Calculated properties

- Cs13Fe2O5 (cesium iron oxide) (P2221, no. 17): DFT-r2SCAN magnetic moment 0.04 μ_B/atom
- Nb-Ir-Al compound Nb6IrAl (Pm-3, no. 200): DFT-r2SCAN magnetic moment 0.00 μ_B/atom
- Eu2SnSb2H2 (P-4m2, no. 115): DFT-PBE magnetic moment 1.94 μ_B/atom
- Na3CrCl6 (sodium chromium chloride) (P-31c, no. 163): r²SCAN+U (remark: the magnetic order is undecided) magnetic moment 0.30 μ_B/atom
- LaWO3N (Ima2, no. 46): DFT-r2SCAN magnetic moment 0.00 μ_B/atom
- Fe3AsH (R-3m): DFT-r2SCAN magnetic moment 0.06 μ_B/atom
- CePd6Bi (Fm-3m): DFT-PBE magnetic moment 0.05 μ_B/atom
- K2CrCl4 (potassium chromium chloride) (Cmce, no. 64): DFT-PBE magnetic moment 0.57 μ_B/atom
- CoRu2O6 (cobalt ruthenium oxide) (P-31m, no. 162): r²SCAN+U+rVV10 magnetic moment 0.33 μ_B/atom
- GdOsSi3 (gadolinium osmium silicide) (I4mm, no. 107): DFT-r2SCAN magnetic moment 0.00 μ_B/atom
- VP2O7 (I212121, no. 24): r²SCAN+U magnetic moment 0.00 μ_B/atom
- AgBe2InTe4 (silver beryllium indium telluride) (I-42m, no. 121): r²SCAN+rVV10 magnetic moment 0.00 μ_B/atom